Simulation summary

Crystal; Space group; Method; Result
Rh₂CuGe; P4/mmm; r²SCAN; "Rh 4d PDOS at E_F (states/eV/Rh atom) 0.80; Cu 3d PDOS at E_F (states/eV/Cu atom) 0.43; Ge 4s PDOS at E_F (states/eV/Ge atom) 0.021; Ge 4p PDOS at E_F (states/eV/Ge atom) 0.092"
Sr₂Pt₂Zn; C2/c; r²SCAN; "Sr 4d PDOS at E_F (states/eV/Sr atom) 0.32; Pt 5d PDOS at E_F (states/eV/Pt atom) 0.14; Zn 3d PDOS at E_F (states/eV/Zn atom) 0.008"
Sr₂Ag₂Zn; C2/m; r²SCAN; "Sr 4d PDOS at E_F (states/eV/Sr atom) 0.58; Ag 4d PDOS at E_F (states/eV/Ag atom) 0.026; Zn 3d PDOS at E_F (states/eV/Zn atom) 0.004"
SrEuTe2; R-3m; r2SCAN+rVV10; "Sr 4d PDOS at E_F (states/eV/Sr atom) 0.005; Eu 5d PDOS at E_F (states/eV/Eu atom) 0.005; Eu 4f PDOS at E_F (states/eV/Eu atom) 0.38; Te 5s PDOS at E_F (states/eV/Te atom) 0.00; Te 5p PDOS at E_F (states/eV/Te atom) 0.004"
Cu₃InS₄; Pmn2₁; r²SCAN; "Cu 3d PDOS at E_F (states/eV/Cu atom) 0.68; In 5s PDOS at E_F (states/eV/In atom) 0.011; In 5p PDOS at E_F (states/eV/In atom) 0.072; S 3p PDOS at E_F (states/eV/S atom) 0.63"
BaAg₂; I4₁/amd; r²SCAN; "Ba 5d PDOS at E_F (states/eV/Ba atom) 0.73; Ag 4d PDOS at E_F (states/eV/Ag atom) 0.028"
Yb₃BiRu₄O₁₄; R3̄m; r²SCAN; "Yb 5d PDOS at E_F (states/eV/Yb atom) 0.026; Yb 4f PDOS at E_F (states/eV/Yb atom) 3.95; Bi 6s PDOS at E_F (states/eV/Bi atom) 0.083; Bi 6p PDOS at E_F (states/eV/Bi atom) 0.032; Ru 4d PDOS at E_F (states/eV/Ru atom) 0.85; O 2p PDOS at E_F (states/eV/O atom) 0.14"
CrRh₄Ir; Cmmm; r²SCAN; "Cr 3d PDOS at E_F (states/eV/Cr atom) 0.76; Rh 4d PDOS at E_F (states/eV/Rh atom) 0.84; Ir 5d PDOS at E_F (states/eV/Ir atom) 0.74"